{"formula": "spinel MgAl2Se4", "xc": "DFT (PBEsol)", "enthalpy of formation [eV atom⁻¹]": -0.96}
{"formula": "CaIn2", "sg": "P63/mmc, No. 194", "xc": "DFT (PBEsol)", "enthalpy of formation [eV atom⁻¹]": -0.50}
{"formula": "ZrIr3", "sg": "P63/mmc, No. 194", "xc": "DFT (PBE)", "remark": "doubtful: it includes the strain energy of another functional's geometry", "enthalpy of formation [eV atom⁻¹]": -0.68}
{"formula": "KCdP", "sg": "P4/nmm, No. 129", "xc": "DFT (PBEsol)", "enthalpy of formation [eV atom⁻¹]": -0.35}
{"formula": "V2CN", "sg": "P-6m2, No. 187", "xc": "PET-OMat-S (machine-learned potential)", "enthalpy of formation [eV atom⁻¹]": -0.76}
{"formula": "Sr2PI", "sg": "R-3m, No. 166", "xc": "PET-OMat-S+D3(BJ) (machine-learned potential)", "enthalpy of formation [eV atom⁻¹]": -1.59}
{"formula": "kotulskite (PdTe)", "experimental value": "formation enthalpy -39 kJ/mol (298 K)", "xc": "DFT (r2SCAN)", "enthalpy of formation [eV atom⁻¹]": -0.36}
{"formula": "AlB2N2P", "sg": "I-4m2, No. 119", "xc": "SevenNet-0 (machine-learned potential)", "remark": "doubtful: it relaxed to a cell whose proportions differ from the given one's by over 8%", "enthalpy of formation [eV atom⁻¹]": -0.61}